1. YRhGe2 [Pnma]: r²SCAN calculated density 7.76 g/cm3, cohesive energy per atom 5.15 eV atom⁻¹, DOS at EF 0.17 per eV per atom
2. Fe4B6O13 [P63mc]: r²SCAN+U heat of formation -2.12 eV atom⁻¹
3. high-temperature barium germanate: PBE magnetic moment 0.00 μB/atom
4. zircon-type scandium arsenate: r²SCAN calculated density 4.41 g/cm3, cohesive energy per atom 5.51 eV atom⁻¹